Formula, Symmetry, System, Method, Computed Eg [eV]
Ta2NbVO10, Pm, -, LDA+U, 2.4
Fe5Co3PtNi(1 1 0) slab, P4mm, thickness t = 7.7 Å, r²SCAN, 0.0
Zr3S2Se4, C2/m, -, sX-LDA, 0.8
Lu2BiO2, -, "(101) film, about 7 Å thick (on the ordered crystal's own axes), with Y for the outermost Lu", HSE06, 0.0